| formula | space group | case | method | remark | result |
|---|---|---|---|---|---|
| bare α-Al2O3 (0001) substrate | - | Ti atom (bonded to 4 I, and to 3 O of the surface) of intact adsorbed TiI4, coverage 0.73 per nm² | r2SCAN on r2SCAN+rVV10 geometries | partly dissociated, with a bond stretched by over 18%; at best metastable, as a reacted form is lower | Bader charge of Ti (ground state) 1.96 e |
| pristine anatase TiO2(101) | - | surface Ti atom (bonded to 5 O, and to O of the adsorbate; 0.7 Å below the adsorbate-free surface's top heavy atom) beside intact adsorbed acetic acid, coverage 0.86 per nm² | r2SCAN on r2SCAN+rVV10 geometries | - | Bader charge of Ti (ground state) 2.32 e; Bader charge of Ti (with the core hole, counting its charge) 2.12 e |
| RhSi | #62 | titanium interstitial | DFT-r2SCAN | - | Bader charge of Ti 1.49 e; magnetic moment of Ti 0 μB; relaxation volume 19.8 Å³; shortest Ti-Rh distance 2.27 Å; shortest Ti-Si distance 2.52 Å |
| Ni3Si | #221 | titanium-for-nickel substitution | DFT-r2SCAN | - | Bader charge of Ti 1.41 e; magnetic moment of Ti 0 μB; relaxation volume 6.6 Å³; shortest Ti-Ni distance 2.45 Å; shortest Ti-Si distance 2.61 Å |
| clean TiN(100) | - | surface Ti atom (bonded to H and 5 N; 0.1 Å above the adsorbate-free surface's top heavy atom) beside the adsorbed product of the step BH3 → BH2* + H*, coverage 0.86 per nm² | r2SCAN on r2SCAN+rVV10 geometries | the product may have lower forms | Bader charge of Ti (ground state) 1.88 e; Bader charge of Ti (with the core hole, counting its charge) 1.49 e |
| monoclinic HfO2(001) between Ti3AlC(001) electrodes | - | Ti atom (bonded to 1 O at 2.15 Å, 1 C at 2.15 Å, 1 B at 2.23 Å and 2 Al at 2.78 to 2.88 Å; bonded to the added B; in the electrode's outer plane) at interstitial B (0.6 Å outside the electrode's outer plane) in a stack | DFT-r2SCAN | one small model of the interface; the stack's own moments are left out | Bader charge of Ti (ground state) 1.32 e |
| an extra Ti atom in amorphous Ni50Ta50 | - | relaxed from the largest voids, mean over sites | DFT-r2SCAN | a learned potential made the glass | Bader charge of Ti (at the easiest hop's saddle) 1.01 e; Bader volume of Ti (at the easiest hop's saddle) 10.3 Å³; magnetic moment of Ti (at the easiest hop's saddle) 0 μB; distance from Ti to its nearest atom (at the easiest hop's saddle) 2.37 Å |
| monoclinic ZrO2 | P21/c | Sc on Zr's site next to Ti on Zr's site, charge -1, atom: Ti with 7 O at 1.83 to 2.37 Å, part of the defect | DFT-r2SCAN | - | Bader charge of Ti (ground state) 2.30 e |
| clean (001)-oriented C54 TiSi2 surface | - | surface Ti atom (bonded to 7 Si, and to O and C of the adsorbate; level with the adsorbate-free surface's top heavy atom) beside reacted Mo(CO)6 (split into C6MoO5 (on Si and Ti) and O (on Si and Ti)), coverage 0.64 per nm² | r2SCAN on r2SCAN+rVV10 geometries | the thin slab distorts; the surface is metastable, as it has a lower form; other products may be lower | Bader charge of Ti (ground state) 1.33 e; Bader charge of Ti (with the core hole, counting its charge) 0.93 e |
| V2N | #162 | titanium diffusion via vacancies, on V's site, paired with a vacancy of V | DFT-r2SCAN | - | Bader charge of Ti (in the lowest state) 1.35 e; magnetic moment of Ti (in the lowest state) 0 μB; relaxation volume (in the lowest state) -0.4 Å³; shortest Ti-N distance (in the lowest state) 1.98 Å |
| bare (0001)-oriented β-Si3N4 surface | - | Ti atom (bonded to 4 O, and to N of the surface) of intact adsorbed Ti(OiPr)4, coverage 0.67 per nm² | r2SCAN on r2SCAN+rVV10 geometries | the surface is metastable, as it has a lower form | Bader charge of Ti (ground state) 2.22 e |
| Ni2Al3 | P-3m1 | Ti migration by the vacancy mechanism, on Al's site, paired with a vacancy of Al | DFT-r2SCAN | - | Bader charge of Ti (at the transition state) 1.39 e; magnetic moment of Ti (at the transition state) 0 μB; relaxation volume (at the transition state) 0.8 Å³; shortest Ti-Ni distance (at the transition state) 2.43 Å; shortest Ti-Al distance (at the transition state) 2.79 Å |